DFT results

| Compound | Space group | System | Theory | Remark | Result |
|---|---|---|---|---|---|
| the gas-phase ion-pair formation e⁻ + Al(OAc)3 → Al(OAc)2⁺ + OAc⁻ + e⁻ | - | - | ωB97M-V//ωB97X-D3(BJ) | not checked against measurements | thermochemical threshold energy at 0 K 8.24 eV |
| hydroxylated (0001) surface of α-Al2O3 at a bridging OH coverage of 15.3 nm⁻² | - | band of the C-C stretch of CH bonded to two C and Hf (mixed with the bend of CH bonded to two C and Hf; the 4th highest in wavenumber of 4 such; one mode per cell) at the reacting site after the step O-H* + Hf(MeCp)2Me(OMe) → O-Hf(MeCp)2(OMe)* + CH4, A_cell = 1.4 nm² | rev-vdW-DF2 | such values missed their lab check in r2SCAN+rVV10; the product may have lower forms | harmonic wavenumber 1247 cm-1 |
| H2S on defective single-layer MoS2 (unsupported), with 1 in 16 S sites of the top S layer vacant | - | adsorbed as the whole molecule, 0.72 per square nanometre | r2SCAN+rVV10 | not checked against measurements | adsorption energy (negative if bound) -0.26 eV |
| one Mo atom on substrate-free graphene with a hexagonal six-atom vacancy whose 6 undercoordinated edge atoms are exchanged for N | - | at the site where it adsorbs | r2SCAN+rVV10 | - | Bader charge of Mo 1.35 e; shortest Mo-N distance 2.12 Å |
| hydroxylated ZrO2(-111) in the monoclinic phase, with 4.5 bridging OH/nm² | - | reaction O-[C5H13O2Si]* + Hf(NMe2)4 → O-Hf(NMe2)3* + [C5H13O2Si]NMe2* (Hf(NMe2)4 = tetrakis(dimethylamido)hafnium) at a full inhibitor layer of trimethoxy(propyl)silane (bound by Si(nPr)(OMe)3 + H* → SiC5H13O2* + CH4O; 2.3 per nm²), less one molecule per cell,, A = 1.33 nm², P = 10 Pa | transition-state theory on r2SCAN+rVV10 | not checked against measurements; from a constrained structure, not a true saddle; the product can fall back, so it assumes a further step that takes 1 s; the true top may be higher; with estimated vibrations | log10 of the net rate per site in s⁻¹, ignoring competing reactions (150 °C) -25.8; log10 of the net rate per site in s⁻¹, ignoring competing reactions (250 °C) -20.9; log10 of the net rate per site in s⁻¹, ignoring competing reactions (350 °C) -20.2 |
| underdense amorphous InGaZnO4 of density 5.24 g/cm³ | - | Zn atom (bonded to 4 O; 3.54 Å from the defect) at an O vacancy (charge +2; the missing O was bonded to 2 In and 1 Zn; nearest metals In at 2.0 Å, In at 2.1 Å, Zn at 2.3 Å, Ga at 3.1 Å and Zn at 3.2 Å) | r2SCAN meta-GGA | such values missed their lab check; a learned potential made the glass; includes a lasting rearrangement of the glass | quadrupole coupling C_Q of ⁶⁷Zn 20.6 MHz; field-gradient asymmetry η 0.61 |
| N vacancy near the Si3N4/Al0.25Ga0.75N interface, polar faces of Al0.25Ga0.75N | - | 1.2 Å into the amorphous Si3N4 from interface 1, the metal face, (0001), of Al0.25Ga0.75N against Si3N4, total charge +2, reaction: H in the N vacancy → the vacancy + H on a nearby anion | r2SCAN + transition-state theory with a kT/h prefactor | one path at one site in one model; a higher saddle may be missing; more than one step, with one saddle converged; the products have a lower arrangement; not checked against measurements | log10 of the zero-point-corrected reverse rate per second (at 125 °C) -17.1; log10 of the zero-point-corrected reverse rate per second (at 400 °C) -4.6 |
| amorphous MoO3 (a proxy for native Mo oxide) versus amorphous SiO2 at OH coverages of 4.1 and 4.1 nm⁻² respectively | - | initial uptake of tricarbonyl(trimethylenemethane)ruthenium after the inhibitor trimethoxy(propyl)silane (100 Pa; a full layer wherever it stays), P_prec = 10 Pa | transition-state theory on rev-vdW-DF2//r2SCAN+rVV10 (no better than guessing on published processes) | this method missed its lab check on sticking probabilities; first steps on ideal surfaces, not a film's selectivity; one patch of a glass that a learned potential made; the reference surface relaxed to a lower form; the slab has a lower form; this approach missed its lab check on selectivity; uptake on oxidised Mo is rough | log10 of the uptake rate on oxidised Mo over that on SiO2 (150 °C) 1.9 |
| gas-phase reaction GaH2(OtBu) → GaH2 + OtBu | - | - | PBE0-D3(BJ) | - | Ga-O distance to the leaving ligand in the reactant 1.776 Å; total Wiberg-Mayer bond order to the leaving ligand 0.91; relaxed force constant of the bond that breaks 367 N/m; Bader charge on the leaving ligand in the reactant -0.64 e; electronic dissociation energy to unrelaxed fragments 401 kJ/mol |
| diamond-cubic Ge | Fd-3m, No. 227 | substitutional Cd atom, defects of charge -2, ignoring scattering from mobile carriers | PBEsol (partly with r2SCAN force constants) + T-matrix and Boltzmann transport | the same calculation in r2SCAN missed its lab check on dopants that give free carriers; the host's gap nearly or wholly closes in this functional; sensitive to a small gap between the defect's levels | threshold defect concentration (lowering the lattice thermal conductivity at 300 K by 10%) 7.9e+18 cm⁻³; threshold defect concentration (lowering the lattice thermal conductivity at 300 K by 50%) 2e+20 cm⁻³ |
| gas-phase reaction TeH(CF3) → TeH + CF3 | - | - | ωB97M(2)//PBE0-D3(BJ) | spin-orbit coupling is treated only roughly | bond dissociation enthalpy at 298 K 216.1 kJ/mol |
| amorphous oxide with a metal composition of In:Ga:Zn = 1:3:6 | - | Ga atom (bonded to 4 O at 1.80 to 1.87 Å) (the 3rd highest in coupling of 4 such), melt-quench model no. 3, without defects | LAK on r2SCAN geometries | such values missed their lab check; a learned potential made the glass; the sign means little, as η is near 1 | quadrupole coupling C_Q of ⁷¹Ga 12.5 MHz |
| epsilon-NiIn | - | r2SCAN-relaxed structure | LAK + Boltzmann transport with a constant relaxation time | the same calculation in r2SCAN missed its lab check on Hall coefficients for a constant mean free path; so anisotropic that a polycrystal's value can lie far from the mean | ordinary weak-field Hall coefficient at 295 K (negative if electron-like) (field along a) 2.12 ×10⁻¹⁰ m³/C; ordinary weak-field Hall coefficient at 295 K (negative if electron-like) (field along c) -5.99 ×10⁻¹⁰ m³/C; ordinary weak-field Hall coefficient at 295 K (negative if electron-like) (averaged over directions) -0.583 ×10⁻¹⁰ m³/C |
| clean Pt(111) surface | - | C atom (in C9H9O3Ru; bonded to O and Ru) of the adsorbed product of the step Ru(dmbd)(CO)3 → C9H9O3Ru* + H* (Ru(dmbd)(CO)3 dissociates at a C-H bond of one of the diene's methyls; dmbd = 2,3-dimethylbutadiene), θ = 0.94 nm⁻² | r2SCAN+rVV10 | the program warned about the relaxation's electronic state; the product may have lower forms | bond length C-O 1.15 Å; bond length C-Ru 1.87 Å; height above the adsorbate-free surface's top heavy atom 3.7 Å |
| Ti2N | P42/mnm, No. 136 | O interstitial, most stable position, O coordination: 6 Ti + 2 N, O precursor: H2O, by-product: H2 | r2SCAN meta-GGA | not checked against measurements | solution energy (without zero-point energy) -1.82 eV; solution energy (with zero-point energy) -2.05 eV |
| 4H-SiC(1-100) with an overlayer of SiO2 | - | Si atom (bonded to 4 C at 1.79 to 1.94 Å; 1.8 Å from the defect's centre; 1.1 Å into the 4H-SiC from the interface) at a C dangling bond (backed by three Si) (charge -1; 1.2 Å into the 4H-SiC from the interface) in a stack | PBEsol ΔSCF on HSE06 geometries | atoms' shifts narrowly missed their lab check; one small model of the interface; the frozen core made Si's shifts 12% too large in test molecules | core-level Si 2p binding-energy shift (relative to the mean line inside the 4H-SiC without the defect) -0.79 eV; initial-state part of the Si 2p shift (relative to the mean line inside the 4H-SiC without the defect) -0.88 eV; final-state (screening) part of the Si 2p shift (relative to the mean line inside the 4H-SiC without the defect) 0.09 eV |
| Al(N(CH3)2)2Cp adsorbed on Al-terminated γ-TiAl(110) | - | - | rev-vdW-DF2 | - | Al-C bond length within the adsorbate 2.14 Å |
| H2 adsorbed on the Ru (10-15) facet | - | - | rev-vdW-DF2 | - | zero-point energy change on adsorption 0.07 eV; net Bader charge on the adsorbate -0.07 e; work function change on adsorption (one adsorbate per 1.35 nm²) -0.07 eV; highest harmonic wavenumber of the adsorbate 2384 cm-1 |
| F-43m GaAs containing 3.4×10²⁰ cm⁻³ of Ge_Ga defects (1.56% of Ga sites) | - | neutral dopants on a regular lattice, r2SCAN cell of the dopant-free crystal, SOC off | LAK on r2SCAN geometries | not checked against measurements; the sampled k-points may miss some valleys | Fermi level above the conduction band edge (undoped host with as many electrons in jellium) 0.479 eV |
| dissociative ionization of gas-phase NbCl4(NCO) by electron impact to give NbCl3(NCO)⁺ + Cl + 2e⁻ | - | - | ωB97M-V//ωB97X-D3(BJ) | not checked against measurements | thermochemical threshold energy at 0 K 10.51 eV |
| (Al, Nb) co-doped monoclinic HfO2 (P21/c) with 6.25% Al and 6.25% Nb on the cation sites | - | in-plane lattice fixed to the polar phase's (001) plane at -2% biaxial strain, most stable orientation of this phase, one Hf28Al2Nb2O64 special quasirandom structure | r2SCAN+rVV10 | - | density 9.871 g/cm³; effective polar phonon frequency 356 cm-1 |
| Cu | Fm-3m, No. 225 | step along [010] on the (100) surface, non-reconstructed (501) vicinal slab, 1 ML step height, 8.9 Å terrace width | DFT (PBEsol) | the same calculation in r2SCAN+rVV10 missed its lab check | step formation energy per period 314 meV; step formation energy per length 87.9 meV/Å |
| gaseous RhCp(PMe3)⁺ | - | doublet, cation of: (cyclopentadienyl)(trimethylphosphine)rhodium | ωB97X-D3(BJ) | - | zero-point energy 5.461 eV |
| gas-phase dissociation TiMe3 → TiMe2 + CH3 | - | - | PBE0-D3(BJ)//ωB97X-D3(BJ) | not checked against measurements | bond dissociation energy at 0 K 2.67 eV |
| Ni at the fcc Rh Σ9 (221)[1-10] symmetric tilt GB | - | segregation site: most compressed Rh, boundary area per solute atom = 0.87 nm² | r2SCAN meta-GGA | this method missed its lab check | segregation energy from a substitutional site in bulk Rh (negative if bound) -0.10 eV |
| SiMe3(NMe2) adsorbed on bare monoclinic HfO2(-111) | - | adsorbed as the whole molecule, 0.76 per square nanometre | r2SCAN+rVV10 | not checked against measurements | adsorption energy (negative if bound) -1.42 eV |
| amorphous In-Zn-O with In:Zn = 2:1 | - | In atom (neighbours O at 2.04, 2.06, 2.14, 2.15 and 2.41 Å; nearest metal In at 3.07 Å; 5.38 Å from the defect) at an O vacancy (charge +1; the missing O was bonded to 4 In; nearest metals In at 2.0 Å, In at 2.3 Å, In at 2.4 Å, In at 2.8 Å and Zn at 3.7 Å) | LAK on r2SCAN geometries | a learned potential made the glass; the structure isn't a minimum in HSE06; it may ionize in a larger cell; this form is never the stable one in HSE06 | net s spin on the atom (in its PAW sphere) 0.002 electrons; net p spin on the atom (in its PAW sphere) 0.001 electrons; net d spin on the atom (in its PAW sphere) 0.000 electrons |
| gaseous TiCl3(OH) | - | name: trichloro(hydroxo)titanium | ωB97M-V//ωB97X-D3(BJ) | not checked against measurements | vertical ionization energy 11.54 eV; adiabatic ionization energy 10.94 eV; vertical electron affinity 1.89 eV; adiabatic electron affinity 2.57 eV; anion vertical detachment energy 3.15 eV |
| Hf(SH)⁺ → Hf⁺ + SH (gas phase) | - | - | ωB97M-V//ωB97X-D3(BJ) | not checked against measurements; spin-contaminated; an atom's spin-orbit lowering may be too small | dissociation energy at 0 K 3.54 eV |
| ZnSe | F-43m, No. 216 | Lomer edge dislocation, b = 1/2⟨110⟩, ξ ∥ ⟨110⟩, (001) glide plane, most favourable core geometry identified, periodic array of dipoles with cores spaced 19 Å | dielectric-dependent r2SCAN hybrid on r2SCAN geometries | the same calculation in HSE06 missed its lab check; the crystal between the cell's cores is strongly sheared | highest filled level above the bulk valence band (over both cores, with a bulk gap of 2.83 eV) 1.08 eV; lowest empty level above the bulk valence band (over both cores, with a bulk gap of 2.83 eV) 2.27 eV |
| Ni2Al3 | P-3m1, No. 164 | stoichiometric composition | r2SCAN + transition-state theory with r2SCAN vibrations | this method missed its lab check on diffusion in compounds; leaves out a mechanism that could be faster; a lower path may exist | Arrhenius activation energy at 300 °C of the net-transport (not tracer) diffusivity of Al (in the basal plane) 3.63 eV; log10 of the net-transport (not tracer) diffusivity of Al in cm²/s at 100 °C (in the basal plane) -50.1; log10 of the net-transport (not tracer) diffusivity of Al in cm²/s at 300 °C (in the basal plane) -33.1; log10 of the net-transport (not tracer) diffusivity of Al in cm²/s at 400 °C (in the basal plane) -28.3; prefactor of the net-transport (not tracer) diffusivity of Al (in the basal plane) 0.07 cm²/s; activation volume of the net-transport (not tracer) diffusivity of Al (in the basal plane) 0.52 atomic volumes |
| gaseous SnH2(CO) | - | name: carbonyldihydridotin | ωB97M-V//ωB97X-D3(BJ) | - | Sn 5p share of the orbital emptied by vertical ionization 53 %; Sn 5s share of the orbital emptied by vertical ionization 22 %; H 1s share of the orbital emptied by vertical ionization 18 %; root-mean-square radius of the orbital emptied by vertical ionization 1.8 Å |